[DFT-r2SCAN] InGaZnO4 in a low-density amorphous state at 5.53 g/cm³, nearest metal to an H on metal at an O vacancy holding one H (charge -1; with two electrons trapped on metals) (remark: such values missed their lab check, which had only other elements; a learned potential made the glass; some sites may ionize in a larger cell; some sites aren't minima in HSE06; most sites are probably less stable than at charge +1): absolute value of C_Q(¹¹⁵In), averaged over 4 In-occupied sites = 323 MHz, lowest absolute value of C_Q(¹¹⁵In) across 4 sites occupied by indium = 214 MHz, max abs(C_Q) for ¹¹⁵In over 4 sites where that atom is In = 594 MHz, 1σ spread in the magnitude of C_Q(¹¹⁵In) across 4 In sites = 181 MHz